Computed values

formula  system  method  remark  quadrupole coupling C_Q of ¹⁷O [MHz]
low-density amorphous InGaZnO₄ (5.53 g/cm³)  O atom (bonded to 1 In and 2 Ga; 2.97 Å from the defect) at an O vacancy (charge +2; the missing O was bonded to 1 In and 2 Ga; nearest metals In at 2.3 Å, Ga at 2.5 Å, Zn at 2.9 Å, Ga at 3.1 Å and Ga at 3.5 Å)  HSE06 on r²SCAN geometries  such values missed their lab check; a learned potential made the glass  3.85